Calculated properties

| compound | symmetry | case | method | remark | result |
|---|---|---|---|---|---|
| LaMo2Ge2C | P4/mmm | - | HSE06 | - | mean density of states in a window of roughly ±0.2 eV centred on EF 0.340 states/eV per atom; Hill-averaged shear modulus GH 105.7 GPa; Hill-averaged Young's modulus 263.3 GPa; elastic stiffness constant C11 387.5 GPa; elastic stiffness constant C12 91.25 GPa; elastic stiffness constant C13 83.47 GPa |
| Pd2FeAu | P4/mmm | - | HSE06 | doubtful: it relaxed to a cell whose proportions differ from the given one's by over 8% | mean density of states in a window of roughly ±0.2 eV centred on EF 0.294 states/eV per atom; spin polarization near the Fermi level -32.59 %; Hill-averaged shear modulus GH 42.69 GPa; Hill-averaged Young's modulus 117.5 GPa; elastic stiffness constant C11 209.9 GPa; elastic stiffness constant C12 119.7 GPa |
| Al2Cu | I41/amd | - | r2SCAN | - | mean density of states in a window of roughly ±0.2 eV centred on EF 0.311 states/eV per atom; relative energy E_rel (reference: I4/mcm structure) 67.76 meV/atom |
| XA-type Mn2FeAl | - | - | r2SCAN | - | mean density of states in a window of roughly ±0.2 eV centred on EF 1.128 states/eV per atom; average Fermi velocity 2.521 10⁵ m/s; spin polarization near the Fermi level -63.74 %; maximum local spin moment 3.509 μ_B |
| beta-tungsten monoboride | - | +1% [001] uniaxial strain, lateral dimensions fixed | TM | - | mean density of states in a window of roughly ±0.2 eV centred on EF 0.394 states/eV per atom; average Fermi velocity 6.633 10⁵ m/s; total energy per atom referenced to zero strain 1.728 meV/atom; σ (uniaxial, tension positive) 5.580 GPa |
| Ca4Fe | Pm-3m | on the lattice of Ca4Pt | r2SCAN | - | mean density of states in a window of roughly ±0.2 eV centred on EF 0.646 states/eV per atom; spin polarization near the Fermi level -13.55 %; maximum local spin moment 2.805 μ_B |
| RuWO5 | Amm2 | - | optB86b-vdW+SOC | - | mean density of states in a window of roughly ±0.2 eV centred on EF 0.251 states/eV per atom |
| SrPt2SiAl | I-4m2 | lattice parameters set to SrPt2GaAl values | HSE06 | - | mean density of states in a window of roughly ±0.2 eV centred on EF 0.424 states/eV per atom |
| ReAg8 | I4/mmm | - | vdW-DF2 | - | mean density of states in a window of roughly ±0.2 eV centred on EF 0.622 states/eV per atom; spin polarization near the Fermi level -40.18 %; maximum local spin moment 2.261 μ_B |
| Mg4PtZnGe2 | P-6m2 | - | optB86b-vdW | - | mean density of states in a window of roughly ±0.2 eV centred on EF 0.397 states/eV per atom |
| Zr6IrPd | I4/mmm | lattice parameters set to Ti6IrPd values | r2SCAN | - | mean density of states in a window of roughly ±0.2 eV centred on EF 0.681 states/eV per atom |
| Ga3AsN2 | I-4m2 | - | PBEsol+D3(BJ) | - | mean density of states in a window of roughly ±0.2 eV centred on EF 0.091 states/eV per atom |
| Pt3Si2 | R-3m | lattice parameters set to Co3Si2 values | LDA | - | mean density of states in a window of roughly ±0.2 eV centred on EF 0.307 states/eV per atom |
| LaPtAl3 | I4mm | on the lattice of SrPtAl3 | vdW-DF3-opt1 | - | mean density of states in a window of roughly ±0.2 eV centred on EF 0.533 states/eV per atom |
| MnFeInGa | Pmmm | - | HSE06 | - | mean density of states in a window of roughly ±0.2 eV centred on EF 0.278 states/eV per atom; spin polarization near the Fermi level 2.64 %; maximum local spin moment 4.201 μ_B |
| Zr4GaSi | I422 | - | LDA | - | mean density of states in a window of roughly ±0.2 eV centred on EF 0.778 states/eV per atom |
| LaPt4Zn | F-43m | - | N12 | - | mean density of states in a window of roughly ±0.2 eV centred on EF 0.370 states/eV per atom |
| Sc2TiO | P63/mmc | - | LDA | - | mean density of states in a window of roughly ±0.2 eV centred on EF 0.862 states/eV per atom |
| Rh2AgZn3 | Cmmm | - | r2SCAN | - | mean density of states in a window of roughly ±0.2 eV centred on EF 0.150 states/eV per atom |
| ZrW | Fd-3m | - | LDA | - | mean density of states in a window of roughly ±0.2 eV centred on EF 1.173 states/eV per atom; average Fermi velocity 5.308 10⁵ m/s |
| TaCu5 | Cmmm | - | r2SCAN+rVV10 | - | mean density of states in a window of roughly ±0.2 eV centred on EF 0.554 states/eV per atom |
| VRuAgZn | F-43m | - | WC | - | mean density of states in a window of roughly ±0.2 eV centred on EF 0.998 states/eV per atom; average Fermi velocity 2.768 10⁵ m/s; spin polarization near the Fermi level 27.25 %; maximum local spin moment 0.975 μ_B |
| LaAgZn2 | R3m | - | rSCAN | - | mean density of states in a window of roughly ±0.2 eV centred on EF 0.818 states/eV per atom; average Fermi velocity 3.776 10⁵ m/s |
| Co2SnGe2 | P-3m1 | - | MS-B86bl | - | mean density of states in a window of roughly ±0.2 eV centred on EF 0.531 states/eV per atom |
| CaAlF6 | Fm-3m | +0.75% uniaxial strain parallel to [111] | vdW-DF-cx | - | mean density of states in a window of roughly ±0.2 eV centred on EF 1.419 states/eV per atom; total energy per atom referenced to zero strain 0.055 meV/atom; σ (uniaxial, tension positive) 0.132 GPa |
| ScAg5 | P4/mmm | - | rev-vdW-DF2 | - | mean density of states in a window of roughly ±0.2 eV centred on EF 0.437 states/eV per atom |
| Zr2RuZn2 | I4/mmm | - | AM05 | - | mean density of states in a window of roughly ±0.2 eV centred on EF 0.750 states/eV per atom |
| CrB-type yttrium monosilicide | - | - | optPBE-vdW | - | mean density of states in a window of roughly ±0.2 eV centred on EF 0.529 states/eV per atom; average Fermi velocity 4.340 10⁵ m/s |
| ZrVN2 | Pmma | lattice parameters set to ZrTiN2 values | WC | - | mean density of states in a window of roughly ±0.2 eV centred on EF 0.560 states/eV per atom; spin polarization near the Fermi level 9.64 %; maximum local spin moment 0.610 μ_B |
| MoSi2-type Ti2Pd | I4/mmm | -2.25% [100] uniaxial strain, lateral dimensions fixed | r2SCAN | - | mean density of states in a window of roughly ±0.2 eV centred on EF 0.588 states/eV per atom; average Fermi velocity 4.403 10⁵ m/s; total energy per atom referenced to zero strain 6.427 meV/atom; σ (uniaxial, tension positive) -5.861 GPa |
| MnP-type PtGe | Pnma | +3% biaxial strain in the (001) plane | HSE12s | - | mean density of states in a window of roughly ±0.2 eV centred on EF 0.205 states/eV per atom; total energy per atom referenced to zero strain 21.42 meV/atom; avg. in-plane stress (+ = tension) 6.600 GPa |
| LiPtH | P4/mmm | - | LDA (VWN) | - | mean density of states in a window of roughly ±0.2 eV centred on EF 0.145 states/eV per atom |